Computed values

r2SCAN+rVV10 predicts that Ba3LaZr2Ti2N8 in No. 8 has an absolute reflectance anisotropy between polarizations at 1550 nm of 74 points. r2SCAN+rVV10 predicts that Ba2SrLaZr2Ti2N8 in No. 99 has an absolute reflectance anisotropy between polarizations at 1550 nm of 68 points.